formula & space group & case & expt. & method & result \\
\hline
trigonal B$_{22}$P$_{3}$S$_{4}$ & P-3m1 & - & - & r2SCAN meta-GGA & D$_{calc}$ 2.51 g cm⁻³; energy above the convex hull of competing phases 9 meV/atom; cohesive energy of the solid 5.81 eV per atom \\
rhombohedral Ge$_{2}$SiAs & R-3 & - & - & r²SCAN+D4 & D$_{calc}$ 4.59 g cm⁻³; energy above the convex hull of competing phases 62 meV/atom \\
ZnGa3ON3 & P3m1 & - & - & r2SCAN meta-GGA & D$_{calc}$ 5.99 g cm⁻³; energy above the convex hull of competing phases 5 meV/atom; cohesive energy of the solid 4.27 eV per atom \\
CaHo6FeNi8Sb8 & F-43m & - & - & r2SCAN meta-GGA & D$_{calc}$ 8.55 g cm⁻³; energy above the convex hull of competing phases 61 meV/atom; density of states at the Fermi energy 0.19 per eV per atom \\
rhombohedral Lu$_{3}$HfTe$_{4}$ & R-3m & treated as non-magnetic & - & r²SCAN+rVV10 & D$_{calc}$ 9.63 g cm⁻³; cohesive energy of the solid 4.82 eV per atom; density of states at the Fermi energy 0.597 per eV per atom \\
rhombohedral Sn$_{3}$Ge$_{4}$Si & R3m & - & - & r²SCAN+rVV10 & D$_{calc}$ 5.28 g cm⁻³; energy above the convex hull of competing phases 69 meV/atom; cohesive energy of the solid 3.86 eV per atom; density of states at the Fermi energy 0.02 per eV per atom \\
rhombohedral Lu$_{4}$B$_{6}$O$_{15}$ & R3 & - & - & r2SCAN meta-GGA & D$_{calc}$ 4.78 g cm⁻³; energy above the convex hull of competing phases 133 meV/atom; cohesive energy of the solid 6.94 eV per atom \\
pyrochlore lutetium titanate & - & - & density = 7290 kg/m³ & DFT (PBEsol) & D$_{calc}$ 7.49 g cm⁻³; energy above the convex hull of competing phases 28 meV/atom \\
BaLa2CoS5 & I4/mcm & - & - & r2SCAN meta-GGA & D$_{calc}$ 4.86 g cm⁻³; energy above the convex hull of competing phases -15 meV/atom; cohesive energy of the solid 5.35 eV per atom \\
LiNb2O4 & P-3m1 & - & - & r2SCAN meta-GGA & D$_{calc}$ 5.58 g cm⁻³; energy above the convex hull of competing phases 153 meV/atom; cohesive energy of the solid 6.22 eV per atom; density of states at the Fermi energy 0.38 per eV per atom \\
rhombohedral terbium orthoferrite & R3c & - & TbFeO3 (Pnma): density = 7.657 g/cm³ (single crystal, X-ray density, X-ray diffraction) & r²SCAN+U & D$_{calc}$ 7.49 g cm⁻³; energy above the convex hull of competing phases 53 meV/atom \\
Li2TiO3 & Cmc21 & - & Li2TiO3 (C2/c): density = 3.46 g/cm³ & r²SCAN+U & D$_{calc}$ 2.75 g cm⁻³; energy above the convex hull of competing phases 78 meV/atom \\
tetragonal Sc$_{4}$O$_{5}$ & I4/m & - & - & DFT (PBEsol) & D$_{calc}$ 4.21 g cm⁻³; energy above the convex hull of competing phases 48 meV/atom; density of states at the Fermi energy 0.31 per eV per atom \\
hexagonal TiNbAlB$_{6}$ & P-6m2 & - & - & r2SCAN meta-GGA & D$_{calc}$ 4.94 g cm⁻³; energy above the convex hull of competing phases 32 meV/atom; cohesive energy of the solid 6.39 eV per atom; density of states at the Fermi energy 0.17 per eV per atom \\
L-SbOF & Pnma & - & - & r2SCAN meta-GGA & D$_{calc}$ 4.91 g cm⁻³; energy above the convex hull of competing phases 29 meV/atom; cohesive energy of the solid 3.97 eV per atom \\
chalcopyrite MgGeSb$_{2}$ & - & - & - & r²SCAN+rVV10 & D$_{calc}$ 4.55 g cm⁻³; energy above the convex hull of competing phases 94 meV/atom; cohesive energy of the solid 2.98 eV per atom \\
rhombohedral Li$_{3}$GeSb$_{3}$Te$_{7}$ & R3m & - & - & r2SCAN meta-GGA & D$_{calc}$ 5.63 g cm⁻³; energy above the convex hull of competing phases 36 meV/atom; cohesive energy of the solid 2.72 eV per atom \\
orthorhombic PbBi$_{4}$Ta$_{2}$O$_{11}$Te & Ima2 & - & - & r2SCAN meta-GGA & D$_{calc}$ 9.50 g cm⁻³; energy above the convex hull of competing phases 18 meV/atom; cohesive energy of the solid 5.14 eV per atom \\
monoclinic BaCa$_{2}$MgCd$_{5}$AsP$_{5}$ & Cm & - & - & r2SCAN meta-GGA & D$_{calc}$ 4.83 g cm⁻³; energy above the convex hull of competing phases 22 meV/atom \\
tetragonal beryllium tungstate & I4$_{1}$/amd & - & - & r2SCAN meta-GGA & D$_{calc}$ 7.91 g cm⁻³; energy above the convex hull of competing phases 97 meV/atom; cohesive energy of the solid 6.29 eV per atom \\
V7Fe17Ga4Al4 & I4/mmm & - & - & r2SCAN meta-GGA & D$_{calc}$ 7.24 g cm⁻³; energy above the convex hull of competing phases 34 meV/atom; cohesive energy of the solid 4.49 eV per atom; density of states at the Fermi energy 0.38 per eV per atom \\
cubic Li$_{3}$Cd & Pm-3m & - & - & r2SCAN meta-GGA & D$_{calc}$ 2.98 g cm⁻³; energy above the convex hull of competing phases 17 meV/atom; cohesive energy of the solid 1.60 eV per atom; density of states at the Fermi energy 0.39 per eV per atom \\
rhombohedral C$_{3}$F & R-3m & - & - & rev-vdW-DF2 & D$_{calc}$ 3.31 g cm⁻³; energy above the convex hull of competing phases 167 meV/atom \\
hexagonal AgAl & P-6m2 & - & - & r²SCAN+rVV10 & D$_{calc}$ 6.90 g cm⁻³; energy above the convex hull of competing phases 23 meV/atom; cohesive energy of the solid 3.47 eV per atom; density of states at the Fermi energy 0.21 per eV per atom \\
monoclinic BaB$_{2}$C$_{16}$ & C2/m & - & - & r2SCAN meta-GGA & D$_{calc}$ 2.28 g cm⁻³; energy above the convex hull of competing phases 28 meV/atom; cohesive energy of the solid 7.26 eV per atom; density of states at the Fermi energy 0.00 per eV per atom \\
hexagonal ThHg$_{3}$ & P6$_{3}$/mmc & - & ThHg3 (Ni3Sn type, P63/mmc): density = 14.39 g/cm³ (calculated from X-ray lattice parameters) & r2SCAN meta-GGA & D$_{calc}$ 13.94 g cm⁻³; energy above the convex hull of competing phases -37 meV/atom; cohesive energy of the solid 2.14 eV per atom; density of states at the Fermi energy 0.52 per eV per atom \\
TbAl2Ge2 & P-3m1 & - & - & r2SCAN meta-GGA & D$_{calc}$ 5.74 g cm⁻³; energy above the convex hull of competing phases -49 meV/atom; density of states at the Fermi energy 0.28 per eV per atom \\
orthorhombic NiIr$_{2}$ & Pnma & - & - & r2SCAN meta-GGA & D$_{calc}$ 18.63 g cm⁻³; energy above the convex hull of competing phases 71 meV/atom; cohesive energy of the solid 6.24 eV per atom; density of states at the Fermi energy 1.13 per eV per atom \\
triclinic Cu$_{3}$Cd$_{6}$In$_{3}$Sn$_{2}$S$_{14}$ & P1 & - & - & r²SCAN+rVV10 & D$_{calc}$ 4.72 g cm⁻³; energy above the convex hull of competing phases 31 meV/atom; cohesive energy of the solid 3.45 eV per atom \\
strontianite (SrCO3) & Pnma & - & density = 3.8 g/cm³ (strontianite) & r2SCAN meta-GGA & D$_{calc}$ 3.80 g cm⁻³; energy above the convex hull of competing phases -455 meV/atom; cohesive energy of the solid 6.05 eV per atom \\
Ba4Sn3SbO12 & Im-3m & - & - & DFT (PBEsol) & D$_{calc}$ 7.07 g cm⁻³; energy above the convex hull of competing phases 7 meV/atom; density of states at the Fermi energy 0.05 per eV per atom \\
orthorhombic Li$_{3}$UO$_{3}$N & Immm & - & - & r2SCAN meta-GGA & D$_{calc}$ 6.43 g cm⁻³; cohesive energy of the solid 5.29 eV per atom \\